Compound  Case  Method  Remark  net per-cycle Rh growth at 300 °C [atoms/nm²]
thermal atomic layer deposition of Rh on Rh(211) from Rh(CH2CHCH2)3 and O3, with Rh(CH2CHCH2)3 dosed first  doses: 10 Pa for 2 s then 100 Pa for 10 s, with 5 s purges  a mean-field microkinetic model on RPBE//rev-vdW-DF2 (worse than guessing on published processes)  this model missed its lab check; every site acts as a step edge in the model; the precursor already loosens a ligand as it lands; the model has no sink for the precursor's carbon, so any that stays limits growth; saturation is unsure, as dense layers rebuild the surface; self-limited growth  1.8